First-principles data

HSE06 gives LiCdInSe₃ in Cm, monoclinic a calculated Eg^dir of 2.04 eV and a calculated electronic band gap Eg with SOC included of 1.94 eV.

HSE06 gives Gd₂SnSe₅ in Pbam, orthorhombic a calculated Eg^dir of 0.17 eV.

HSE06 gives ErNbN₂ in P6₃/mmc, hexagonal (remark: 4f levels left out) a calculated Eg^dir of 0.76 eV and a calculated electronic band gap Eg with SOC included of 0.46 eV.

HSE06 gives Cu₂MgSiSe₄ in I4̄2m, tetragonal a calculated Eg^dir of 2.01 eV.